First-principles data

Ni2MgP2 (#69); PET-OMat-S (machine-learned potential); V/N 13.4 A^3/atom
AlB2As2Sb (#44); r2SCAN; V/N 18.0 A^3/atom
PdCu4Au (#216); LDA; V/N 12.3 A^3/atom
Ga3In3Sb5As (#156); r2SCAN; V/N 30.9 A^3/atom